Simulation summary

| Compound | Space group | System | Functional | Result |
|---|---|---|---|---|
| ordered Sn0.5Ge0.5Si2N4 | Pm | +0.8% biaxial strain in the (001) plane | DFT-PBE | maximum distance from Sn to its first-shell neighbors 2.039 Å; lattice strain Δd/d0 of the (001) planes -0.571 % |
| SnGeSeTe | Pmn21 | +1.5% uniaxial strain along [100] | rev-vdW-DF2 | maximum distance from Sn to its first-shell neighbors 3.498 Å; average strain perpendicular to the loading direction -0.532 % |
| ordered Sn0.5Ge0.25Si0.25 | Pmm2 | +1.5% biaxial strain in the (001) plane | DFT-PBEsol | maximum distance from Sn to its first-shell neighbors 2.773 Å; lattice strain Δd/d0 of the (001) planes -1.385 % |
| ordered Sn0.25Ge0.75Se0.5Te0.5 | Pm | -1% biaxial strain in the (001) plane | rev-vdW-DF2 | maximum distance from Sn to its first-shell neighbors 2.827 Å; lattice strain Δd/d0 of the (001) planes 0.601 % |
| SnSi5Ge6 | C2 | +1% uniaxial strain along [010] | DFT-PBEsol | maximum distance from Sn to its first-shell neighbors 2.605 Å; average strain perpendicular to the loading direction -0.280 % |
| ordered Sn0.25Ge0.375Si0.375 | Pm | -1.2% biaxial strain in the (001) plane | DFT (r2SCAN) | maximum distance from Sn to its first-shell neighbors 2.633 Å; lattice strain Δd/d0 of the (001) planes 0.503 % |
| SnSi11 | C222 | -1.5% biaxial strain in the (001) plane | DFT (r2SCAN) | maximum distance from Sn to its first-shell neighbors 2.836 Å; lattice strain Δd/d0 of the (001) planes 0.770 % |
| La2PtAlSn2 | Imm2 | +2.4% biaxial strain in the (001) plane | DFT-PBE | maximum distance from Sn to its first-shell neighbors 2.658 Å; lattice strain Δd/d0 of the (001) planes -1.759 % |
| ordered Sn0.5Si0.5O2 | Pc | -2% biaxial strain in the (001) plane | DFT (r2SCAN) | maximum distance from Sn to its first-shell neighbors 2.221 Å; lattice strain Δd/d0 of the (001) planes 0.826 % |
| ordered Sn0.125Si0.875 | Amm2 | -1% biaxial strain in the (001) plane | DFT (r2SCAN) | maximum distance from Sn to its first-shell neighbors 2.524 Å; lattice strain Δd/d0 of the (001) planes 0.748 % |
| SnPtTe4 | P2/m | +1% uniaxial strain along [010] | PBE+D3(BJ) | maximum distance from Sn to its first-shell neighbors 2.996 Å; average strain perpendicular to the loading direction -0.339 % |
| ordered Ge0.5Si2Sn0.5C2 | Imm2 | - | DFT-PBEsol | maximum distance from Sn to its first-shell neighbors 2.152 Å |
| SnBi2Se2S | Imm2 | -0.5% uniaxial strain along [010] | DFT-PBE | maximum distance from Sn to its first-shell neighbors 3.116 Å; average strain perpendicular to the loading direction 0.104 % |
| KScSn2O6 | Pmm2 | - | DFT-PBE | maximum distance from Sn to its first-shell neighbors 2.130 Å |
| Sn4SiC3 | Pmm2 | at 1.5 GPa | rVV10 | maximum distance from Sn to its first-shell neighbors 3.010 Å; relative volume variation -2.531 % |
| ordered SnS1.5Se0.5 | Ima2 | - | DFT-PBE | maximum distance from Sn to its first-shell neighbors 2.720 Å |